Crystal, Space group, Case, Functional, Remark, (2+/3+) thermodynamic transition level above the valence band edge [eV], (2+/3+) thermodynamic transition level below the conduction band edge [eV], (+/2+) thermodynamic transition level above the valence band edge [eV], (+/2+) thermodynamic transition level below the conduction band edge [eV]
monoclinic ZrO2, P21/c, interstitial N, DD-RSH-CAM, a lower state may be missing; this method missed its lab check, 1.83, 4.46, 2.97, 3.32